Computed values

We ran PBEsol on In4LaPd (space group Cmcm, no. 63) (remark: without LO-TO splitting) and found that its maximum zone-center phonon frequency (no LO-TO splitting) is 200 cm^-1.
We ran PBEsol on MgPd2Pt5 (space group I4/mmm, no. 139) (remark: without LO-TO splitting) and found that its maximum zone-center phonon frequency (no LO-TO splitting) is 299 cm^-1.
When Sc3Te4 (space group C2/m) is calculated with PET-MAD-S 1.6 (machine-learned potential) (remark: without LO-TO splitting), the maximum zone-center phonon frequency (no LO-TO splitting) is 249 cm^-1.
When β-cobalt pyroarsenate (space group C2/m, no. 12) is calculated with PBEsol (remark: doubtful: it relaxed to a cell whose proportions differ from the given one's by over 8%; without LO-TO splitting), the maximum zone-center phonon frequency (no LO-TO splitting) is 911 cm^-1.
When C2GeInTi4 (space group P-6m2, no. 187) is calculated with PBEsol (remark: without LO-TO splitting), the maximum zone-center phonon frequency (no LO-TO splitting) is 649 cm^-1.
When AlB6Hf2 (space group P6/mmm, no. 191) is calculated with PBEsol (remark: without LO-TO splitting), the maximum zone-center phonon frequency (no LO-TO splitting) is 892 cm^-1.
We ran PET-MAD-S 1.6 (machine-learned potential) on CuHfSc (space group P4/nmm, no. 129) (remark: without LO-TO splitting) and found that its maximum zone-center phonon frequency (no LO-TO splitting) is 207 cm^-1.
When B3N2P (space group I-4m2, no. 119) is calculated with PET-OMAD-S (machine-learned potential) (remark: without LO-TO splitting), the maximum zone-center phonon frequency (no LO-TO splitting) is 1013 cm^-1.
We ran PET-OMat-S (machine-learned potential) on GeSb2Ti5 (space group I4/mcm, no. 140) (remark: without LO-TO splitting) and found that its maximum zone-center phonon frequency (no LO-TO splitting) is 316 cm^-1.
When CaPt2Y (space group P4/mmm, no. 123) is calculated with PET-OMat-S (machine-learned potential) (remark: without LO-TO splitting), the maximum zone-center phonon frequency (no LO-TO splitting) is 222 cm^-1.
We ran MACE-MPA-0 (machine-learned potential) on AgPdZr (space group I4mm, no. 107) (remark: without LO-TO splitting) and found that its maximum zone-center phonon frequency (no LO-TO splitting) is 178 cm^-1.
We ran PET-OMat-S (machine-learned potential) on CuIrS2 (space group P21/m, no. 11) (remark: without LO-TO splitting) and found that its maximum zone-center phonon frequency (no LO-TO splitting) is 430 cm^-1.